DFT results

1. Nb4N3 [I4/mmm], interstitial Au: r2SCAN Bader charge of Au -1.10 e, magnetic moment of Au 0 μB, relaxation volume 18.3 Å³, shortest Au-Nb distance 2.45 Å, shortest Au-N distance 3.09 Å